DFT results

We ran r²SCAN+rVV10 with HSE06 band edges on an Al dopant on a Si site in Cd₂SnSiAs₄ (space group I4̄) (in the growth that favours it most) and found that its E_f(q = 0, E_F = E_VBM) is 0.73 eV and its E_f(q = -1, E_F = E_VBM) is 0.75 eV. We ran r²SCAN with HSE06 band edges on an Al self-interstitial in Al₂Si₂O₇ (space group C2/c) (remark: further charges may be stable) and found that its (3+/1+) defect level above the top of the valence band is 5.19 eV and its (3+/1+) defect level below the bottom of the conduction band is 2.00 eV. When the MnPd₂As (100) surface (space group Fm3̄m) (MnAs termination above 2 Pd) is calculated with DFT-r2SCAN, the work function is 3.62 eV. When the Hg(OH)F (010) surface (space group P2₁2₁2₁) (OF termination above Hg₂H₂) is calculated with DFT-r2SCAN, the isotropic surface stress f (tensile positive) is 0.1 N/m.